Simulation summary

Task: estimate the DFT (LDA) result for (Nd, Al) co-substituted perovskite SrTiO3 (1 Nd on Sr sites and 1 Al on Ti sites per 8 formula units) (a single unstressed quasi-random cell) (remark: not checked against measurements).
Answer: relative energy ΔE referenced to 0.875 perovskite SrTiO3 and 0.125 perovskite NdAlO3 33.9 meV per formula unit